Compound & Functional & Remark & Result \\
\hline
metathesis reaction MoI4 + AlCl3 → MoClI3 + AlCl2I in the gas phase & collision-limit rate theory on ωB97M-V//ωB97X-D3(BJ) & not checked against measurements; no saddle was found, and the real rate may be far lower & log10 of an upper bound on the reaction probability per collision (100 °C, high-pressure limit) -1.1; log10 of an upper bound on the reaction probability per collision (200 °C, high-pressure limit) -0.7; log10 of an upper bound on the reaction probability per collision (300 °C, high-pressure limit) -0.4; log10 of an upper bound on the reaction probability per collision (400 °C, high-pressure limit) -0.3 \\
the gas-phase oxidative addition CoCp(CO) + SiH4 → CoH(SiH3)Cp(CO) & collision-limit rate theory on ωB97M-V//ωB97X-D3(BJ) & this method missed its lab check on rates; no saddle was found, and the real rate may be far lower; needs a change of spin, so may be far slower; may be far slower at low pressure & log10 of an upper bound on the reaction probability per collision (300 °C, singlet path, high-pressure limit) -0.1; log10 of an upper bound on the reaction probability per collision (400 °C, singlet path, high-pressure limit) -0.4 \\
gas-phase ligand exchange Ni(CH2CHCH2)Cp + Al(CH3)2Cl → NiCpCl + Al(CH2CHCH2)(CH3)2 & collision-limit rate theory on ωB97M-V//ωB97X-D3(BJ) & not checked against measurements; no saddle was found, and the real rate may be far lower; one step's saddle wasn't found in DFT; needs a change of spin, so may be far slower & log10 of an upper bound on the reaction probability per collision (100 °C, triplet path, high-pressure limit) -10.6; log10 of an upper bound on the reaction probability per collision (200 °C, triplet path, high-pressure limit) -8.2; log10 of an upper bound on the reaction probability per collision (300 °C, triplet path, high-pressure limit) -6.6; log10 of an upper bound on the reaction probability per collision (400 °C, triplet path, high-pressure limit) -5.5 \\
ligand exchange between HfF4 and SiH3N(CH3)2 to give Hf(N(CH3)2)F3 and SiH3F in the gas phase & collision-limit rate theory on ωB97M-V//ωB97X-D3(BJ) & not checked against measurements; no saddle was found, and the real rate may be far lower; a second search found a slower path, over a saddle & log10 of an upper bound on the reaction probability per collision (100 °C, high-pressure limit) -3.2; log10 of an upper bound on the reaction probability per collision (200 °C, high-pressure limit) -2.5; log10 of an upper bound on the reaction probability per collision (300 °C, high-pressure limit) -2.1; log10 of an upper bound on the reaction probability per collision (400 °C, high-pressure limit) -1.8 \\
Ni(PF3)3 + SiH2Cl2 → NiH(SiHCl2)(PF3)3 (gas phase, oxidative addition) & collision-limit rate theory on ωB97M-V//ωB97X-D3(BJ) & this method missed its lab check on rates; no saddle was found, and the real rate may be far lower; may be far slower at low pressure; the bond is only partly broken in the product & log10 of an upper bound on the reaction probability per collision (300 °C, high-pressure limit) -0.3; log10 of an upper bound on the reaction probability per collision (400 °C, high-pressure limit) -0.9 \\
gas-phase insertion reaction of SiCl2 with ZrCl4 giving Zr(SiCl3)Cl3 & collision-limit rate theory on ωB97M-V//ωB97X-D3(BJ) & this method missed its lab check on rates; no saddle was found, and the real rate may be far lower; may be far slower at low pressure; the bond is only partly broken in the product & log10 of an upper bound on the reaction probability per collision (100 °C, high-pressure limit) -0.3; log10 of an upper bound on the reaction probability per collision (200 °C, high-pressure limit) -1.1; log10 of an upper bound on the reaction probability per collision (300 °C, high-pressure limit) -1.7; log10 of an upper bound on the reaction probability per collision (400 °C, high-pressure limit) -2.1 \\
gas-phase insertion reaction of SiCl2 with HfCl4 giving Hf(SiCl3)Cl3 & collision-limit rate theory on ωB97M-V//ωB97X-D3(BJ) & this method missed its lab check on rates; no saddle was found, and the real rate may be far lower; may be far slower at low pressure; the bond is only partly broken in the product & log10 of an upper bound on the reaction probability per collision (100 °C, high-pressure limit) -0.8; log10 of an upper bound on the reaction probability per collision (200 °C, high-pressure limit) -1.6; log10 of an upper bound on the reaction probability per collision (300 °C, high-pressure limit) -2.2; log10 of an upper bound on the reaction probability per collision (400 °C, high-pressure limit) -2.5 \\
gas-phase insertion reaction of SiF2 with AlCl3 giving Al(SiClF2)Cl2 & ωB97M-V//ωB97X-D3(BJ) & not checked against measurements; no saddle was found, and the real rate may be far lower; may be far slower at low pressure & log10 of an upper bound on the reaction probability per collision (400 °C, high-pressure limit) -0.1 \\
the gas-phase ligand exchange ZrF4 + Al(C2H5)3 → Zr(C2H5)F3 + Al(C2H5)2F & collision-limit rate theory on ωB97M-V//ωB97X-D3(BJ) & not checked against measurements; no saddle was found, and the real rate may be far lower; the pair may be trapped as a complex & log10 of an upper bound on the reaction probability per collision (100 °C, high-pressure limit) -0.6; log10 of an upper bound on the reaction probability per collision (200 °C, high-pressure limit) -0.3; log10 of an upper bound on the reaction probability per collision (300 °C, high-pressure limit) -0.2; log10 of an upper bound on the reaction probability per collision (400 °C, high-pressure limit) -0.1 \\
metathesis reaction MoBr4 + AlCl3 → MoBr3Cl + AlBrCl2 in the gas phase & collision-limit rate theory on ωB97M-V//ωB97X-D3(BJ) & not checked against measurements; no saddle was found, and the real rate may be far lower & log10 of an upper bound on the reaction probability per collision (100 °C, high-pressure limit) -0.2; log10 of an upper bound on the reaction probability per collision (200 °C, high-pressure limit) -0.1; log10 of an upper bound on the reaction probability per collision (300 °C, high-pressure limit) -0.1; log10 of an upper bound on the reaction probability per collision (400 °C, high-pressure limit) -0.1 \\
metathesis reaction Al(CH3)2Cl + AlH3 → AlH(CH3)2 + AlH2Cl in the gas phase & collision-limit rate theory on ωB97M-V//ωB97X-D3(BJ) & not checked against measurements; no saddle was found, and the real rate may be far lower; the pair may be trapped as a complex & log10 of an upper bound on the reaction probability per collision (100 °C, high-pressure limit) -0.7; log10 of an upper bound on the reaction probability per collision (200 °C, high-pressure limit) -0.5; log10 of an upper bound on the reaction probability per collision (300 °C, high-pressure limit) -0.4; log10 of an upper bound on the reaction probability per collision (400 °C, high-pressure limit) -0.3 \\
AlF3 + CH3OH → Al(CH3O)F2 + HF (gas-phase protonolysis) & collision-limit rate theory on ωB97M-V//ωB97X-D3(BJ) & this method missed its lab check on rates; no saddle was found, and the real rate may be far lower; the pair may be trapped as a complex & log10 of an upper bound on the reaction probability per collision (100 °C, high-pressure limit) -5.5; log10 of an upper bound on the reaction probability per collision (200 °C, high-pressure limit) -4.3; log10 of an upper bound on the reaction probability per collision (300 °C, high-pressure limit) -3.6; log10 of an upper bound on the reaction probability per collision (400 °C, high-pressure limit) -3.0 \\
the gas-phase ligand exchange AlCl3 + AlI3 → AlCl2I + AlClI2 & ωB97M-V//ωB97X-D3(BJ) & not checked against measurements; no saddle was found, and the real rate may be far lower & log10 of an upper bound on the reaction probability per collision (100 °C, high-pressure limit) -0.1; log10 of an upper bound on the reaction probability per collision (200 °C, high-pressure limit) -0.1 \\
metathesis reaction HfCl4 + BH3 → HfHCl3 + BH2Cl in the gas phase & collision-limit rate theory on ωB97M-V//ωB97X-D3(BJ) & not checked against measurements; no saddle was found, and the real rate may be far lower & log10 of an upper bound on the reaction probability per collision (100 °C, high-pressure limit) -12.2; log10 of an upper bound on the reaction probability per collision (200 °C, high-pressure limit) -9.4; log10 of an upper bound on the reaction probability per collision (300 °C, high-pressure limit) -7.5; log10 of an upper bound on the reaction probability per collision (400 °C, high-pressure limit) -6.2 \\
metathesis reaction TiCl4 + BH3 → TiHCl3 + BH2Cl in the gas phase & collision-limit rate theory on ωB97M-V//ωB97X-D3(BJ) & not checked against measurements; no saddle was found, and the real rate may be far lower & log10 of an upper bound on the reaction probability per collision (100 °C, high-pressure limit) -7.2; log10 of an upper bound on the reaction probability per collision (200 °C, high-pressure limit) -5.4; log10 of an upper bound on the reaction probability per collision (300 °C, high-pressure limit) -4.2; log10 of an upper bound on the reaction probability per collision (400 °C, high-pressure limit) -3.4 \\
metathesis reaction HfCl4 + Al(CH3)3 → Hf(CH3)Cl3 + Al(CH3)2Cl in the gas phase & collision-limit rate theory on ωB97M-V//ωB97X-D3(BJ) & not checked against measurements; no saddle was found, and the real rate may be far lower & log10 of an upper bound on the reaction probability per collision (100 °C, high-pressure limit) -0.5; log10 of an upper bound on the reaction probability per collision (200 °C, high-pressure limit) -0.3; log10 of an upper bound on the reaction probability per collision (300 °C, high-pressure limit) -0.2; log10 of an upper bound on the reaction probability per collision (400 °C, high-pressure limit) -0.1 \\
gas-phase ligand exchange Al(CH3CH(CH3)O)(CH3)2 + Zn(C2H5)2 → Al(CH3CH(CH3)O)(C2H5)(CH3) + Zn(C2H5)(CH3) & collision-limit rate theory on ωB97M-V//ωB97X-D3(BJ) & not checked against measurements; no saddle was found, and the real rate may be far lower & log10 of an upper bound on the reaction probability per collision (100 °C, high-pressure limit) -0.2; log10 of an upper bound on the reaction probability per collision (200 °C, high-pressure limit) -0.2; log10 of an upper bound on the reaction probability per collision (300 °C, high-pressure limit) -0.2; log10 of an upper bound on the reaction probability per collision (400 °C, high-pressure limit) -0.3 \\
the gas-phase ligand exchange HfI4 + AlH3 → HfHI3 + AlH2I & collision-limit rate theory on ωB97M-V//ωB97X-D3(BJ) & not checked against measurements; no saddle was found, and the real rate may be far lower & log10 of an upper bound on the reaction probability per collision (100 °C, high-pressure limit) -3.0; log10 of an upper bound on the reaction probability per collision (200 °C, high-pressure limit) -1.9; log10 of an upper bound on the reaction probability per collision (300 °C, high-pressure limit) -1.2; log10 of an upper bound on the reaction probability per collision (400 °C, high-pressure limit) -0.8 \\
ScBr3 + CH3OH → Sc(CH3O)Br2 + HBr (gas-phase protonolysis) & collision-limit rate theory on ωB97M-V//ωB97X-D3(BJ) & this method missed its lab check on rates; no saddle was found, and the real rate may be far lower; the pair may be trapped as a complex & log10 of an upper bound on the reaction probability per collision (100 °C, high-pressure limit) -0.8; log10 of an upper bound on the reaction probability per collision (200 °C, high-pressure limit) -0.7; log10 of an upper bound on the reaction probability per collision (300 °C, high-pressure limit) -0.6; log10 of an upper bound on the reaction probability per collision (400 °C, high-pressure limit) -0.6 \\
metathesis reaction ZrCl4 + AlH(CH3)2 → ZrHCl3 + Al(CH3)2Cl in the gas phase & collision-limit rate theory on ωB97M-V//ωB97X-D3(BJ) & not checked against measurements; no saddle was found, and the real rate may be far lower & log10 of an upper bound on the reaction probability per collision (100 °C, high-pressure limit) -2.4; log10 of an upper bound on the reaction probability per collision (200 °C, high-pressure limit) -1.8; log10 of an upper bound on the reaction probability per collision (300 °C, high-pressure limit) -1.3; log10 of an upper bound on the reaction probability per collision (400 °C, high-pressure limit) -1.0 \\
metathesis reaction YCl3 + Al(CH3)3 → Y(CH3)Cl2 + Al(CH3)2Cl in the gas phase & collision-limit rate theory on ωB97M-V//ωB97X-D3(BJ) & not checked against measurements; no saddle was found, and the real rate may be far lower; the pair may be trapped as a complex & log10 of an upper bound on the reaction probability per collision (100 °C, high-pressure limit) -7.3; log10 of an upper bound on the reaction probability per collision (200 °C, high-pressure limit) -5.4; log10 of an upper bound on the reaction probability per collision (300 °C, high-pressure limit) -4.2; log10 of an upper bound on the reaction probability per collision (400 °C, high-pressure limit) -3.3 \\
metathesis reaction ScCl3 + Al(C2H5)3 → Sc(C2H5)Cl2 + Al(C2H5)2Cl in the gas phase & collision-limit rate theory on ωB97M-V//ωB97X-D3(BJ) & not checked against measurements; no saddle was found, and the real rate may be far lower; the pair may be trapped as a complex & log10 of an upper bound on the reaction probability per collision (100 °C, high-pressure limit) -1.9; log10 of an upper bound on the reaction probability per collision (200 °C, high-pressure limit) -1.3; log10 of an upper bound on the reaction probability per collision (300 °C, high-pressure limit) -1.0; log10 of an upper bound on the reaction probability per collision (400 °C, high-pressure limit) -0.7 \\
gas-phase ligand exchange AlH(CH3)2 + AlH3 → AlH2(CH3) + AlH2(CH3) & ωB97M-V//ωB97X-D3(BJ) & not checked against measurements; no saddle was found, and the real rate may be far lower; the pair may be trapped as a complex & log10 of an upper bound on the reaction probability per collision (100 °C, high-pressure limit) -0.1; log10 of an upper bound on the reaction probability per collision (200 °C, high-pressure limit) -0.1; log10 of an upper bound on the reaction probability per collision (300 °C, high-pressure limit) -0.1; log10 of an upper bound on the reaction probability per collision (400 °C, high-pressure limit) -0.1 \\
metathesis reaction NbF5 + TiCl4 → NbClF4 + TiCl3F in the gas phase & collision-limit rate theory on ωB97M-V//ωB97X-D3(BJ) & not checked against measurements; no saddle was found, and the real rate may be far lower; one step's saddle wasn't found in DFT & log10 of an upper bound on the reaction probability per collision (100 °C, high-pressure limit) -0.1; log10 of an upper bound on the reaction probability per collision (200 °C, high-pressure limit) -0.1; log10 of an upper bound on the reaction probability per collision (300 °C, high-pressure limit) -0.1; log10 of an upper bound on the reaction probability per collision (400 °C, high-pressure limit) -0.1 \\
the gas-phase ligand exchange CoCp2 + AlH3 → CoHCp + AlH2Cp & collision-limit rate theory on ωB97M-V//ωB97X-D3(BJ) & not checked against measurements; no saddle was found, and the real rate may be far lower; needs a change of spin, so may be far slower & log10 of an upper bound on the reaction probability per collision (100 °C, quartet path, high-pressure limit) -6.9; log10 of an upper bound on the reaction probability per collision (200 °C, quartet path, high-pressure limit) -4.8; log10 of an upper bound on the reaction probability per collision (300 °C, quartet path, high-pressure limit) -3.4; log10 of an upper bound on the reaction probability per collision (400 °C, quartet path, high-pressure limit) -2.4 \\
metathesis reaction TiBr4 + AlI3 → TiBr3I + AlBrI2 in the gas phase & collision-limit rate theory on ωB97M-V//ωB97X-D3(BJ) & not checked against measurements; no saddle was found, and the real rate may be far lower & log10 of an upper bound on the reaction probability per collision (100 °C, high-pressure limit) -0.1; log10 of an upper bound on the reaction probability per collision (200 °C, high-pressure limit) -0.1; log10 of an upper bound on the reaction probability per collision (300 °C, high-pressure limit) -0.1; log10 of an upper bound on the reaction probability per collision (400 °C, high-pressure limit) -0.1 \\
the gas-phase ligand exchange HfF4 + BH3 → HfHF3 + BH2F & collision-limit rate theory on ωB97M-V//ωB97X-D3(BJ) & not checked against measurements; no saddle was found, and the real rate may be far lower & log10 of an upper bound on the reaction probability per collision (100 °C, high-pressure limit) -7.6; log10 of an upper bound on the reaction probability per collision (200 °C, high-pressure limit) -5.8; log10 of an upper bound on the reaction probability per collision (300 °C, high-pressure limit) -4.6; log10 of an upper bound on the reaction probability per collision (400 °C, high-pressure limit) -3.8 \\
metathesis reaction TaBr5 + AlI3 → TaBr4I + AlBrI2 in the gas phase & collision-limit rate theory on ωB97M-V//ωB97X-D3(BJ) & not checked against measurements; no saddle was found, and the real rate may be far lower & log10 of an upper bound on the reaction probability per collision (100 °C, high-pressure limit) -0.1; log10 of an upper bound on the reaction probability per collision (200 °C, high-pressure limit) -0.1; log10 of an upper bound on the reaction probability per collision (300 °C, high-pressure limit) -0.1; log10 of an upper bound on the reaction probability per collision (400 °C, high-pressure limit) -0.1 \\
the gas-phase ligand exchange Nb(CH3)3Cl2 + BH3 → NbH(CH3)3Cl + BH2Cl & collision-limit rate theory on ωB97M-V//ωB97X-D3(BJ) & not checked against measurements; no saddle was found, and the real rate may be far lower; the pair may be trapped as a complex & log10 of an upper bound on the reaction probability per collision (100 °C, high-pressure limit) -7.7; log10 of an upper bound on the reaction probability per collision (200 °C, high-pressure limit) -5.7; log10 of an upper bound on the reaction probability per collision (300 °C, high-pressure limit) -4.4; log10 of an upper bound on the reaction probability per collision (400 °C, high-pressure limit) -3.5 \\